Simulation summary

compound & space group & case & theory & remark & result \\
\hline
InCrNbO$_{7}$ (indium chromium niobium oxide) & Pca2$_{1}$ & - & r2SCAN+rVV10 & - & density 5.10 g/cm³; energy above competing phases 106 meV/atom; cohesive energy 5.42 eV/atom \\
ZrNiSi2 & P4/nmm & (102) surface & r2SCAN meta-GGA & - & surface energy 1.73 J/m2 \\
Co$_{3}$CuLi$_{5}$O$_{12}$Si$_{3}$ & Pc & - & r2SCAN+U & - & density 3.70 g/cm³; energy above competing phases 28 meV/atom \\
Mg3NF3 & Pm-3m & - & r2SCAN+rVV10 & - & shear modulus 94 GPa; Young's modulus 225 GPa \\
Ir$_{5}$Po$_{2}$Sn$_{4}$ & P$\bar{3}$m1 & - & r2SCAN meta-GGA & - & volume 21.8 Å³/atom \\
Ho-Tl compound Ho$_{3}$Tl$_{4}$ & R$\bar{3}$ & - & r2SCAN meta-GGA & - & volume 26.3 Å³/atom \\
MgSnN$_{2}$ (magnesium tin nitride) & I4$_{1}$/amd & - & r2SCAN+rVV10 & - & volume 11.1 Å³/atom \\
PbCu2SiS4 & Pmn21 & - & HSE06 hybrid DFT & - & energy of formation -0.57 eV/atom \\
NbNaTe2 & P2_1/m & (10-2)-oriented surface & r2SCAN+rVV10 & - & work function 3.42 eV \\
KPtSr2YZn3 & P3m1 & - & r2SCAN+rVV10 & - & net moment 0.00 μB/atom \\
Sc$_{4}$CoNi$_{4}$Si (scandium cobalt nickel silicide) & P4/m & - & r2SCAN meta-GGA & - & density 5.71 g/cm³; cohesive energy 4.86 eV/atom; states at Fermi level 0.54 per eV per atom \\
AlCl5Cs2CuF & P-1 & - & r2SCAN meta-GGA & - & energy of formation -2.04 eV/atom \\
Ac-Cu-Ga compound Ac$_{2}$CuGa$_{3}$ & P6/mmm & - & r2SCAN meta-GGA & - & mean energy of a set of vacancies 1.64 eV \\
LiBeGaAs$_{2}$ (lithium beryllium gallium arsenide) & P$\bar{4}$m2 & - & r2SCAN meta-GGA & - & net moment 0.00 μB/atom \\
Cu2GaS3 & Cc & - & r2SCAN meta-GGA & - & shear modulus 30 GPa; Young's modulus 80 GPa \\
AsGaGe$_{2}$Hg$_{8}$Te$_{16}$ & P$\bar{4}$ & - & r2SCAN+rVV10 & - & net moment 0.00 μB/atom \\
ilmenite NiO$_{3}$Ti & - & - & r2SCAN meta-GGA & - & mean surface energy of the equilibrium shape 1.23 J/m²; flatness of the equilibrium shape 1.42; elongation of the equilibrium shape 1; sphericity of the equilibrium shape 0.92; formation energy of a 5 nm particle -2.376 eV per atom \\
Pt-Zn compound PtZn$_{3}$ & I4/mmm & (110) surface plane & r2SCAN meta-GGA & - & surface energy 1.36 J/m2 \\
Zr$_{3}$Re$_{10}$N$_{20}$ (zirconium rhenium nitride) & Pmma & - & r2SCAN meta-GGA & - & volume 11.5 Å³/atom \\
TlIn$_{3}$Se$_{4}$ (thallium indium selenide) & I422 & - & r2SCAN+rVV10 & - & net moment 0.00 μB/atom \\
Ca-Sc-Sn compound Ca$_{4}$ScSn$_{3}$ & I4/mcm & (211) surface plane & r2SCAN meta-GGA & - & surface energy 0.69 J/m2 \\
AgCsSe$_{2}$Te & C2/m & - & r2SCAN+rVV10 & - & calculated band gap 0.63 eV \\
Pt-Co-Ga compound Pt$_{2}$CoGa & I4/mmm & - & OFR2 & - & net moment 0.52 μB/atom \\
K4SiSe2S2 & P21212 & - & r2SCAN+rVV10 & - & energy of formation -1.26 eV/atom \\
Fe3BO6 & Pnma & (121) surface, on: cation & r2SCAN+U & - & adsorption energy of NH3 on a metal or metalloid ion -1.48 eV \\
Ca2PdSe & R-3m & - & r2SCANh & - & energy of formation -1.38 eV/atom \\
perovskite CuNdO$_{3}$ & Pnma & (121) surface plane, slab: large & RPBE & - & adsorption energy of O by RPBE 2.36 eV; adsorption energy of OOH by RPBE 3.98 eV; adsorption energy of O less that of OOH by RPBE -1.63 eV \\
CaCu2O2 & I41/amd & - & r2SCAN meta-GGA & - & net moment 0.00 μB/atom \\
As$_{6}$In$_{2}$Sr$_{9}$Te$_{3}$ & Aem2 & V$_\text{Te}^{0}$ & r2SCAN+rVV10 & - & change of the net moment by a vacancy 0.90 μB \\
Bi$_{2}$Ge$_{3}$Se$_{6}$ & R$\bar{3}$m & - & r2SCAN+D4 & - & density 6.53 g/cm³; energy above competing phases 53 meV/atom \\
YNi$_{4}$Si (yttrium nickel silicide) & Cmmm & (110) surface plane & RPBE & - & adsorption energy of N by RPBE -0.95 eV \\
Sr$_{8}$Al$_{12}$SnO$_{24}$ (strontium aluminum tin oxide) & Pm$\bar{3}$m & (111) surface plane & r2SCAN meta-GGA & may be polar & surface energy 1.22 J/m2 \\